When NiSn(PO4)2 in P21/m is calculated with r²SCAN+U, the constant-volume specific heat capacity at 298 K is 0.530 J/(g K).
We ran r2SCAN meta-GGA on rhombohedral Ba7Rh(BO3)6 in R-3, #148 and found that its constant-volume specific heat capacity at 298 K is 0.392 J/(g K).